DFT results

unmodified (10-10) surface of B4-type (wurtzite) ZnO, ligand transfer O* + SO2Cl2 → O-SO2Cl* + Cl*, which hands Cl to a top Zn atom (originally bonded to 3 O), in-plane supercell area: 1.34 nm2
functional: r2SCAN+rVV10
interatomic Cl-Zn distance in the activated complex (bond made by the reaction): 2.77 Å
interatomic S-O distance in the activated complex (bond made by the reaction): 2.23 Å
S-Cl separation at the saddle point (bond broken in the reaction): 2.14 Å
ν_imag of the transition state (lower bound): 104 cm-1